DFT results

1T-TiTe2 (P-3m1), V substituting for Ti, 1 in 9
functional: r2SCAN+D3(BJ)
DOS near EF (about ±0.4 eV): 0.432 states/eV per atom
spin polarisation near the Fermi level: 20.69 %
total spin magnetic moment of the cell: 2.179 μB
highest spin magnetic moment among all atomic sites: 1.969 μB

ordered Sb₂Se₀.₅Te₂.₅ (Imm2)
functional: HSE06
remark: doubtful: the cells may differ in a second way, such as a distortion that only some of them made, so their differences needn't come from the stated change
DOS near EF (about ±0.4 eV): 0.509 states/eV per atom

Ca₂MgCu₃As₄ (C222)
functional: HSE06
DOS near EF (about ±0.4 eV): 0.084 states/eV per atom

D022 Pd₃In, Be incorporated on the Pd sublattice (Be_Pd) (site 2 of 2), sublattice concentration 1/24
functional: r2SCAN+SOC
DOS near EF (about ±0.4 eV): 0.385 states/eV per atom

Sc5AsSe4 (Immm), neutral Se vacancy (site 1 of 2), 30-atom cell
functional: r2SCAN
DOS near EF (about ±0.4 eV): 0.560 states/eV per atom

Ti₃Ag₄ (I4/mmm)
functional: OFR2
DOS near EF (about ±0.4 eV): 0.613 states/eV per atom
spin polarisation near the Fermi level: 8.19 %
highest spin magnetic moment among all atomic sites: 0.604 μB

Ti₂Sn (P6₃/mmc), Lu incorporated on the Ti sublattice (Lu_Ti) (11-fold site), 25% Lu-doped
functional: PBEsol+SOC
DOS near EF (about ±0.4 eV): 1.031 states/eV per atom

Zr2PdNiCu2Ga2 (P-4m2)
functional: optB88-vdW
DOS near EF (about ±0.4 eV): 0.416 states/eV per atom